Relaxed structures from a DFT study of the etch step (*Ge)(*Si)(*SiH)Ge(OH) + H2O(g) → (*Si)(*SiH)Ge(OH)2 + *GeH (H2O breaking the Ge-Ge back bond) on Si0.5Ge0.5(100)-(2×1), with one H on each dimer atom

They can include metastable forms, forms that only their symmetry keeps from distorting, and reference structures, such as a clean host or a free molecule. Many lattices were held, and may come from another functional. Learned potentials proposed many of the starting structures, and made any amorphous part.

A slab (28 Ge, 26 H, 2 O and 28 Si atoms), relaxed in r2SCAN+rVV10 with the first 32 atoms held:
84
Lattice="11.0667 0 0 0 11.0667 0 0 0 25" pbc="T T F"
H 3.598 0.842 6.015
H 9.121 0.841 6.005
H 4.704 1.916 6.021
H 10.257 1.954 6.036
H 0.807 3.582 6.037
H 6.372 3.599 6.016
H 1.93 4.685 6.029
H 7.483 4.721 6.046
H 9.133 6.326 6.044
H 3.584 6.371 6
H 4.724 7.489 6.036
H 10.237 7.505 6.044
H 0.831 9.102 6.049
H 6.342 9.119 6.042
H 1.928 10.234 6.016
H 7.467 10.225 6.018
Ge 2.767 0 6.959
Ge 8.3 0 6.959
Si 0 2.767 6.959
Ge 5.533 2.767 6.959
Ge 2.767 5.533 6.959
Si 8.3 5.533 6.959
Si 0 8.3 6.959
Si 5.533 8.3 6.959
Si 1.383 1.383 8.343
Ge 6.917 1.383 8.343
Si 4.15 4.15 8.343
Ge 9.683 4.15 8.343
Si 1.383 6.917 8.343
Si 6.917 6.917 8.343
Ge 4.15 9.683 8.343
Ge 9.683 9.683 8.343
Si 2.736 2.773 9.663
Si 0.049 5.517 9.697
Ge 5.531 5.55 9.724
Ge 2.757 8.285 9.749
Si 8.243 8.305 9.698
Si 5.543 11.044 9.729
Ge 0.007 0.048 9.768
Ge 8.335 2.743 9.792
Ge 4.113 1.364 11.028
Ge 9.671 6.917 10.993
Si 1.361 4.084 11.073
Si 6.943 4.185 11.055
Si 1.42 9.722 11.076
Si 9.721 1.398 11.237
Ge 4.158 6.93 11.239
Ge 6.877 9.662 11.204
Ge 5.554 2.791 12.354
Si 8.28 5.565 12.365
Ge 0.009 8.346 12.365
Si 2.759 11.047 12.449
Ge 2.732 5.409 12.52
Si 0.037 2.786 12.57
Ge 8.351 11.05 12.638
Si 5.499 8.314 12.726
Ge 1.268 6.851 13.789
Si 1.448 1.35 13.854
Ge 6.877 1.479 13.909
Ge 4.237 4.091 13.928
Ge 9.644 4.264 13.856
Si 7.003 6.852 13.872
Si 9.802 9.611 13.926
Si 4.077 9.819 13.999
H 2.319 7.732 14.47
Si 5.061 0.559 15.117
Si 6.067 5.091 15.117
Ge 8.836 7.781 15.144
Si 0.356 10.784 15.148
Ge 3.275 2.234 15.176
Ge 7.796 3.35 15.163
Si 10.569 6.051 15.151
Ge 2.371 9.559 15.79
H 10.884 0.263 16.428
H 5.492 0.19 16.501
H 5.707 5.486 16.51
H 10.944 5.641 16.531
H 2.874 2.632 16.609
H 8.2 2.99 16.611
H 8.42 8.151 16.585
O 2.229 8.033 16.741
O 2.821 10.703 17.131
H 3.731 10.593 17.432
H 2.209 8.297 17.67

A slab (28 Ge, 26 H, 2 O and 28 Si atoms), relaxed in r2SCAN+rVV10 with the first 32 atoms held:
84
Lattice="11.0667 0 0 0 11.0667 0 0 0 25" pbc="T T F"
H 3.598 0.842 6.015
H 9.121 0.841 6.005
H 4.704 1.916 6.021
H 10.257 1.954 6.036
H 0.807 3.582 6.037
H 6.372 3.599 6.016
H 1.93 4.685 6.029
H 7.483 4.721 6.046
H 9.133 6.326 6.044
H 3.584 6.371 6
H 4.724 7.489 6.036
H 10.237 7.505 6.044
H 0.831 9.102 6.049
H 6.342 9.119 6.042
H 1.928 10.234 6.016
H 7.467 10.225 6.018
Ge 2.767 0 6.959
Ge 8.3 0 6.959
Si 0 2.767 6.959
Ge 5.533 2.767 6.959
Ge 2.767 5.533 6.959
Si 8.3 5.533 6.959
Si 0 8.3 6.959
Si 5.533 8.3 6.959
Si 1.383 1.383 8.343
Ge 6.917 1.383 8.343
Si 4.15 4.15 8.343
Ge 9.683 4.15 8.343
Si 1.383 6.917 8.343
Si 6.917 6.917 8.343
Ge 4.15 9.683 8.343
Ge 9.683 9.683 8.343
Si 2.725 2.805 9.671
Si 0.054 5.512 9.705
Ge 5.535 5.534 9.729
Ge 2.755 8.28 9.747
Si 8.26 8.298 9.688
Si 5.55 11.044 9.718
Ge 11.064 0.046 9.767
Ge 8.331 2.743 9.793
Ge 4.117 1.383 10.99
Ge 9.666 6.896 10.995
Si 1.369 4.122 11.129
Si 6.937 4.168 11.074
Si 1.401 9.706 11.067
Si 9.712 1.398 11.238
Ge 4.169 6.927 11.231
Ge 6.905 9.657 11.172
Ge 5.538 2.772 12.374
Si 8.271 5.552 12.379
Ge 11.055 8.328 12.375
Si 2.771 11.055 12.372
Si 0.038 2.765 12.578
Ge 2.739 5.482 12.608
Ge 8.332 11.052 12.641
Si 5.547 8.304 12.664
Si 1.454 1.295 13.824
Ge 6.821 1.424 13.945
Ge 9.633 4.23 13.855
Si 6.984 6.84 13.882
Ge 1.289 6.956 13.926
Si 9.771 9.609 13.925
Si 4.109 9.787 13.85
Ge 4.225 4.073 13.957
Si 4.989 0.461 15.149
Si 6.073 5.061 15.127
Si 10.527 6.041 15.14
Ge 8.805 7.778 15.146
Ge 2.251 8.891 15.066
Si 0.485 10.613 15.071
Ge 3.252 2.18 15.157
Ge 7.783 3.306 15.165
O 5.546 8.335 16.398
H 5.335 0.082 16.544
H 5.738 5.422 16.536
H 10.881 5.644 16.536
H 0.181 10.991 16.484
H 2.81 2.535 16.596
H 8.195 2.968 16.618
H 8.419 8.143 16.596
H 4.617 8.325 16.703
O 2.829 8.556 16.771
H 6 7.694 16.951
H 2.166 8.095 17.295

A slab (28 Ge, 26 H, 2 O and 28 Si atoms), relaxed in r2SCAN+rVV10 with the first 32 atoms held:
84
Lattice="11.0667 0 0 0 11.0667 0 0 0 25" pbc="T T F"
H 3.598 0.842 6.015
H 9.121 0.841 6.005
H 4.704 1.916 6.021
H 10.257 1.954 6.036
H 0.807 3.582 6.037
H 6.372 3.599 6.016
H 1.93 4.685 6.029
H 7.483 4.721 6.046
H 9.133 6.326 6.044
H 3.584 6.371 6
H 4.724 7.489 6.036
H 10.237 7.505 6.044
H 0.831 9.102 6.049
H 6.342 9.119 6.042
H 1.928 10.234 6.016
H 7.467 10.225 6.018
Ge 2.767 0 6.959
Ge 8.3 0 6.959
Si 0 2.767 6.959
Ge 5.533 2.767 6.959
Ge 2.767 5.533 6.959
Si 8.3 5.533 6.959
Si 0 8.3 6.959
Si 5.533 8.3 6.959
Si 1.383 1.383 8.343
Ge 6.917 1.383 8.343
Si 4.15 4.15 8.343
Ge 9.683 4.15 8.343
Si 1.383 6.917 8.343
Si 6.917 6.917 8.343
Ge 4.15 9.683 8.343
Ge 9.683 9.683 8.343
Si 2.724 2.805 9.673
Si 0.056 5.511 9.706
Ge 5.533 5.534 9.729
Ge 2.753 8.28 9.747
Si 8.26 8.299 9.687
Si 5.548 11.046 9.719
Ge 11.064 0.047 9.766
Ge 8.33 2.744 9.793
Ge 4.119 1.387 10.995
Ge 9.667 6.898 10.992
Si 1.373 4.124 11.135
Si 6.932 4.164 11.073
Si 1.395 9.704 11.066
Si 9.715 1.402 11.238
Ge 4.155 6.916 11.232
Ge 6.908 9.662 11.169
Ge 5.522 2.788 12.385
Si 8.278 5.544 12.367
Ge 11.058 8.321 12.377
Si 2.767 11.055 12.368
Si 0.039 2.77 12.583
Ge 2.731 5.479 12.632
Si 5.544 8.298 12.645
Ge 8.335 11.06 12.64
Si 1.459 1.297 13.828
Si 4.105 9.779 13.839
Ge 6.825 1.438 13.939
Ge 9.635 4.239 13.863
Si 6.987 6.833 13.857
Ge 1.28 6.955 13.943
Si 9.769 9.608 13.918
Ge 4.224 4.089 13.991
Si 4.997 0.453 15.129
Si 6.073 5.081 15.145
Ge 8.791 7.783 15.136
Ge 2.243 8.888 15.07
Si 0.486 10.613 15.066
Ge 3.259 2.177 15.166
Ge 7.779 3.321 15.168
Si 10.517 6.051 15.158
O 2.834 5.673 16.441
H 5.35 0.031 16.516
H 5.776 5.493 16.545
H 0.188 10.986 16.484
H 2.817 2.491 16.617
H 8.198 2.969 16.616
H 10.835 5.655 16.559
H 8.36 8.163 16.571
H 2.805 6.595 16.764
O 2.728 8.43 16.781
H 2.594 5.127 17.195
H 2.244 8.948 17.431

A slab (28 Ge, 26 H, 2 O and 28 Si atoms), relaxed in r2SCAN+rVV10 with the first 32 atoms held:
84
Lattice="11.0667 0 0 0 11.0667 0 0 0 25" pbc="T T F"
H 3.598 0.842 6.015
H 9.121 0.841 6.005
H 4.704 1.916 6.021
H 10.257 1.954 6.036
H 0.807 3.582 6.037
H 6.372 3.599 6.016
H 1.93 4.685 6.029
H 7.483 4.721 6.046
H 9.133 6.326 6.044
H 3.584 6.371 6
H 4.724 7.489 6.036
H 10.237 7.505 6.044
H 0.831 9.102 6.049
H 6.342 9.119 6.042
H 1.928 10.234 6.016
H 7.467 10.225 6.018
Ge 2.767 0 6.959
Ge 8.3 0 6.959
Si 0 2.767 6.959
Ge 5.533 2.767 6.959
Ge 2.767 5.533 6.959
Si 8.3 5.533 6.959
Si 0 8.3 6.959
Si 5.533 8.3 6.959
Si 1.383 1.383 8.343
Ge 6.917 1.383 8.343
Si 4.15 4.15 8.343
Ge 9.683 4.15 8.343
Si 1.383 6.917 8.343
Si 6.917 6.917 8.343
Ge 4.15 9.683 8.343
Ge 9.683 9.683 8.343
Si 2.725 2.806 9.673
Si 0.056 5.511 9.706
Ge 5.534 5.533 9.729
Ge 2.753 8.279 9.747
Si 8.261 8.299 9.687
Si 5.549 11.047 9.719
Ge 11.063 0.047 9.766
Ge 8.33 2.743 9.793
Ge 4.12 1.389 10.994
Ge 9.669 6.899 10.993
Si 1.372 4.124 11.135
Si 6.932 4.162 11.075
Si 1.394 9.703 11.065
Si 9.714 1.403 11.239
Ge 4.158 6.917 11.231
Ge 6.911 9.664 11.169
Ge 5.522 2.788 12.39
Si 8.279 5.544 12.367
Ge 11.057 8.324 12.381
Si 2.762 11.06 12.364
Si 0.039 2.768 12.584
Ge 2.734 5.477 12.627
Si 5.549 8.299 12.641
Ge 8.337 11.06 12.645
Si 1.456 1.293 13.832
Si 4.108 9.784 13.823
Ge 6.829 1.441 13.946
Ge 9.633 4.236 13.864
Si 6.989 6.834 13.855
Ge 1.285 6.954 13.939
Si 9.777 9.613 13.926
Ge 4.222 4.089 13.993
Si 4.989 0.459 15.122
Si 6.068 5.086 15.145
Ge 8.79 7.789 15.138
Ge 2.259 8.877 15.063
Si 0.495 10.609 15.081
Ge 3.25 2.182 15.169
Ge 7.776 3.327 15.177
Si 10.515 6.056 15.15
H 5.331 0.019 16.509
H 5.766 5.506 16.54
O 2.875 5.581 16.474
H 10.846 5.652 16.55
H 0.187 10.996 16.49
H 2.811 2.493 16.617
H 8.191 2.978 16.625
H 8.355 8.158 16.574
H 2.876 6.53 16.712
O 2.72 8.338 16.752
H 2.119 5.212 16.94
H 3.381 8.917 17.149

A slab (28 Ge, 26 H, 2 O and 28 Si atoms), relaxed in r2SCAN+rVV10 with the first 32 atoms held:
84
Lattice="11.0667 0 0 0 11.0667 0 0 0 25" pbc="T T F"
H 3.598 0.842 6.015
H 9.121 0.841 6.005
H 4.704 1.916 6.021
H 10.257 1.954 6.036
H 0.807 3.582 6.037
H 6.372 3.599 6.016
H 1.93 4.685 6.029
H 7.483 4.721 6.046
H 9.133 6.326 6.044
H 3.584 6.371 6
H 4.724 7.489 6.036
H 10.237 7.505 6.044
H 0.831 9.102 6.049
H 6.342 9.119 6.042
H 1.928 10.234 6.016
H 7.467 10.225 6.018
Ge 2.767 0 6.959
Ge 8.3 0 6.959
Si 0 2.767 6.959
Ge 5.533 2.767 6.959
Ge 2.767 5.533 6.959
Si 8.3 5.533 6.959
Si 0 8.3 6.959
Si 5.533 8.3 6.959
Si 1.383 1.383 8.343
Ge 6.917 1.383 8.343
Si 4.15 4.15 8.343
Ge 9.683 4.15 8.343
Si 1.383 6.917 8.343
Si 6.917 6.917 8.343
Ge 4.15 9.683 8.343
Ge 9.683 9.683 8.343
Si 2.735 2.776 9.663
Si 0.048 5.519 9.697
Ge 5.531 5.55 9.725
Ge 2.757 8.282 9.749
Si 8.241 8.307 9.699
Si 5.542 11.046 9.729
Ge 0.008 0.047 9.767
Ge 8.334 2.743 9.791
Ge 4.109 1.364 11.027
Ge 9.665 6.915 10.992
Si 1.359 4.085 11.074
Si 6.942 4.185 11.055
Si 1.419 9.718 11.075
Si 9.719 1.396 11.233
Ge 4.16 6.929 11.242
Ge 6.871 9.66 11.205
Ge 5.552 2.791 12.352
Si 8.277 5.565 12.367
Ge 0.003 8.345 12.363
Si 2.762 11.037 12.447
Ge 2.725 5.414 12.523
Si 0.031 2.787 12.565
Ge 8.347 11.052 12.635
Si 5.493 8.315 12.733
Si 1.446 1.345 13.837
Ge 1.265 6.859 13.793
Ge 6.872 1.479 13.906
Ge 4.245 4.105 13.927
Ge 9.643 4.266 13.858
Si 7.002 6.853 13.874
Si 9.794 9.61 13.924
Si 4.074 9.818 14.009
H 2.318 7.75 14.458
Si 5.079 0.539 15.133
Ge 3.291 2.223 15.139
Si 6.075 5.092 15.127
Ge 8.832 7.782 15.15
Si 0.355 10.784 15.137
Ge 7.798 3.346 15.165
Si 10.568 6.054 15.154
Ge 2.373 9.571 15.819
H 10.885 0.288 16.411
H 5.493 0.2 16.52
H 5.71 5.486 16.519
H 10.945 5.638 16.532
H 2.859 2.57 16.589
H 8.201 2.98 16.611
H 8.414 8.16 16.587
O 2.209 8.03 16.726
H 2.693 0.379 17.247
O 2.947 10.517 17.257
H 2.348 8.268 17.653

A slab (28 Ge, 26 H, 2 O and 28 Si atoms), relaxed in r2SCAN+rVV10 with the first 32 atoms held:
84
Lattice="11.0667 0 0 0 11.0667 0 0 0 25" pbc="T T F"
H 3.598 0.842 6.015
H 9.121 0.841 6.005
H 4.704 1.916 6.021
H 10.257 1.954 6.036
H 0.807 3.582 6.037
H 6.372 3.599 6.016
H 1.93 4.685 6.029
H 7.483 4.721 6.046
H 9.133 6.326 6.044
H 3.584 6.371 6
H 4.724 7.489 6.036
H 10.237 7.505 6.044
H 0.831 9.102 6.049
H 6.342 9.119 6.042
H 1.928 10.234 6.016
H 7.467 10.225 6.018
Ge 2.767 0 6.959
Ge 8.3 0 6.959
Si 0 2.767 6.959
Ge 5.533 2.767 6.959
Ge 2.767 5.533 6.959
Si 8.3 5.533 6.959
Si 0 8.3 6.959
Si 5.533 8.3 6.959
Si 1.383 1.383 8.343
Ge 6.917 1.383 8.343
Si 4.15 4.15 8.343
Ge 9.683 4.15 8.343
Si 1.383 6.917 8.343
Si 6.917 6.917 8.343
Ge 4.15 9.683 8.343
Ge 9.683 9.683 8.343
Si 2.735 2.775 9.663
Si 0.048 5.52 9.697
Ge 5.531 5.551 9.725
Ge 2.757 8.282 9.749
Si 8.241 8.307 9.7
Si 5.542 11.046 9.729
Ge 0.008 0.047 9.767
Ge 8.334 2.743 9.791
Ge 4.109 1.364 11.028
Ge 9.667 6.917 10.994
Si 1.358 4.085 11.073
Si 6.943 4.185 11.054
Si 1.42 9.718 11.074
Si 9.718 1.395 11.233
Ge 4.159 6.929 11.242
Ge 6.87 9.66 11.206
Ge 5.553 2.79 12.352
Si 8.277 5.566 12.367
Ge 0.005 8.347 12.366
Si 2.761 11.037 12.447
Ge 2.723 5.414 12.522
Si 0.031 2.787 12.564
Ge 8.346 11.052 12.635
Si 5.491 8.314 12.735
Si 1.445 1.346 13.836
Ge 1.269 6.861 13.796
Ge 6.873 1.48 13.907
Ge 4.245 4.106 13.924
Ge 9.645 4.269 13.856
Si 7.003 6.855 13.875
Si 9.794 9.613 13.926
Si 4.071 9.817 14.012
H 2.329 7.743 14.462
Si 5.078 0.539 15.131
Ge 3.29 2.225 15.136
Si 6.074 5.094 15.125
Si 0.354 10.789 15.139
Ge 7.797 3.348 15.163
Si 10.569 6.055 15.156
Ge 8.833 7.783 15.151
Ge 2.369 9.575 15.826
H 10.879 0.294 16.409
H 5.487 0.2 16.52
H 5.708 5.486 16.516
H 10.943 5.635 16.533
H 2.858 2.571 16.586
H 8.199 2.984 16.611
H 8.413 8.16 16.589
O 2.184 8.032 16.725
H 2.762 0.384 17.239
O 2.936 10.503 17.275
H 2.323 8.261 17.654

A slab (28 Ge, 26 H, 2 O and 28 Si atoms), relaxed in r2SCAN+rVV10 with the first 32 atoms held:
84
Lattice="11.0667 0 0 0 11.0667 0 0 0 25" pbc="T T F"
H 3.598 0.842 6.015
H 9.121 0.841 6.006
H 4.704 1.916 6.021
H 10.257 1.954 6.036
H 0.807 3.582 6.037
H 6.372 3.599 6.017
H 1.93 4.685 6.029
H 7.483 4.721 6.046
H 9.133 6.326 6.044
H 3.584 6.371 6
H 4.724 7.488 6.036
H 10.237 7.505 6.044
H 0.831 9.102 6.049
H 6.342 9.119 6.042
H 1.928 10.234 6.017
H 7.467 10.225 6.018
Ge 2.767 0 6.959
Ge 8.3 0 6.959
Si 0 2.767 6.959
Ge 5.533 2.767 6.959
Ge 2.767 5.533 6.959
Si 8.3 5.533 6.959
Si 0 8.3 6.959
Si 5.533 8.3 6.959
Si 1.383 1.383 8.343
Ge 6.917 1.383 8.343
Si 4.15 4.15 8.343
Ge 9.683 4.15 8.343
Si 1.383 6.917 8.343
Si 6.917 6.917 8.343
Ge 4.15 9.683 8.343
Ge 9.683 9.683 8.343
Si 2.734 2.776 9.663
Si 0.049 5.518 9.698
Ge 5.532 5.549 9.726
Ge 2.756 8.284 9.75
Si 8.244 8.305 9.701
Si 5.54 11.047 9.729
Ge 0.007 0.047 9.769
Ge 8.336 2.742 9.792
Ge 4.108 1.367 11.028
Ge 9.672 6.915 10.997
Si 1.357 4.084 11.076
Si 6.942 4.182 11.055
Si 1.425 9.725 11.079
Si 9.72 1.395 11.237
Ge 4.159 6.932 11.24
Ge 6.873 9.66 11.201
Ge 5.551 2.789 12.354
Si 8.276 5.563 12.366
Ge 0.003 8.358 12.369
Ge 2.735 5.406 12.521
Si 2.762 11.049 12.455
Si 0.038 2.778 12.573
Ge 8.341 11.053 12.635
Si 5.494 8.318 12.728
Ge 1.246 6.838 13.781
Si 1.45 1.347 13.865
Ge 6.853 1.462 13.912
Ge 4.233 4.085 13.932
Ge 9.628 4.245 13.854
Si 6.994 6.849 13.87
Si 9.787 9.615 13.927
Si 4.076 9.819 14.004
H 2.282 7.692 14.539
Si 6.065 5.086 15.118
Si 10.536 6.04 15.139
Ge 8.818 7.783 15.145
Si 5.062 0.539 15.16
Ge 3.285 2.227 15.191
Ge 7.782 3.332 15.164
Si 0.337 10.784 15.151
Ge 2.368 9.591 15.809
H 10.86 0.27 16.425
H 5.536 0.178 16.522
H 5.706 5.484 16.51
H 10.941 5.648 16.52
H 2.159 7.371 16.541
H 2.868 2.649 16.611
H 8.192 2.98 16.611
H 8.409 8.151 16.587
O 2.316 8.22 16.966
O 2.896 10.813 17.033
H 3.211 10.357 17.823
